Simulation summary

Compound; Symmetry; System; Method; Result
Cs3BaPb2Br9; P-3m1, no. 164; -; r²SCAN+rVV10; "m_e* in the ab plane 0.45 m₀; electron effective mass along the c axis 0.71 m₀"
Ba2GeO2Te2; P21/m, no. 11; -; HSE06 hybrid DFT; calculated energy band gap 1.66 eV
Rb2Ni3Te4; Fmmm, no. 69; -; r²SCAN+rVV10 shifted to the HSE06 gap; "index of refraction along a at a wavelength of 589 nm 3.74; refractive index n along [010] at λ = 589 nm 3.81; n (E ∥ c, λ = 589 nm) 4.16"
Rb2PaNp3O12; P-1, no. 2; -; r²SCAN+U; E_form -3.05 eV atom⁻¹
LaScGa4; P6/mmm, no. 191; -; r2SCAN meta-GGA; "λ_dip (reflectance) 440 nm; R_min at the reflectivity dip 49 %"
CoRu4Ir; Amm2, no. 38; -; r2SCAN meta-GGA; largest sphere-integrated spin magnetic moment 1.73 μ_B
NbMoRh6; P4/mmm, no. 123; -; r2SCAN meta-GGA; "interband contribution to ε_2 at 3 eV 30; interband contribution to ε_2 at 5 eV 7.0"
Na4Cd3PaO8; R-3m; -; r2SCAN meta-GGA; g(E_F) 0.23 per eV per atom
CaHf2P3; P-3m1, no. 164; -; r2SCAN meta-GGA; "minimum hafnium–phosphorus bond distance d_min 2.63 angstrom; minimum calcium–phosphorus bond distance d_min 2.85 angstrom"
BaZn5; Cmcm, no. 63; -; r2SCAN meta-GGA; "real part of the dielectric function at 633 nm -0.73; dielectric loss factor ε″ at 633 nm wavelength 25"
Pt4AlSi; P4/mmm, no. 123; -; r2SCAN meta-GGA; mean atomic volume 15.6 Å^3/atom
Nb2CoNi3; P63/mmc, no. 194; -; r2SCAN meta-GGA; mean atomic volume 12.8 Å^3/atom
Ni2IrSe6; C2/m, no. 12; 193Ir Mössbauer spectroscopy; r²SCAN+rVV10; Ir isomer shift δ (vs. Ir metal) -0.48 mm/s
AuSbAs; P213, no. 198; -; r2SCAN meta-GGA; "magnitude of C_Q(As) 11.8 MHz; highest pure quadrupole resonance frequency of arsenic 5.90 MHz"
K3In3RhO8; R-3m; -; r2SCAN meta-GGA; Curie-Weiss temperature θ_CW 2.4 K
Na3RhPu3S8; R-3m; -; r2SCAN meta-GGA; "minimum rhodium–sulfur bond distance d_min 2.46 angstrom; minimum plutonium–sulfur bond distance d_min 2.75 angstrom; minimum sodium–sulfur bond distance d_min 2.87 angstrom"